{"compound": "Mg-Ag-Sn compound Mg2Ag3Sn", "space_group": "#10", "method": "r²SCAN", "average volume per atom [Å³ per atom]": 19}
{"compound": "Pd4CuGa", "space_group": "Cmmm", "method": "r²SCAN", "average volume per atom [Å³ per atom]": 14}
{"compound": "Sr6As2PI3", "space_group": "#12", "method": "r2SCAN+rVV10", "average volume per atom [Å³ per atom]": 35}
{"compound": "potassium tantalum molybdenum oxide (KTaMoO6)", "space_group": "#143", "method": "r²SCAN", "average volume per atom [Å³ per atom]": 16}
{"compound": "Mg-Rh-Pt compound Mg4RhPt", "space_group": "#12", "method": "r²SCAN", "average volume per atom [Å³ per atom]": 17}
{"compound": "Mg-Ir-Zn compound MgIr4Zn8", "space_group": "#139", "method": "r²SCAN", "average volume per atom [Å³ per atom]": 15}
{"compound": "Y-Co-Ag compound Y4CoAg", "space_group": "#216", "method": "r²SCAN", "average volume per atom [Å³ per atom]": 25}
{"compound": "Zr-Fe-Pd compound Zr5Fe2Pd", "space_group": "#140", "method": "r²SCAN", "average volume per atom [Å³ per atom]": 19}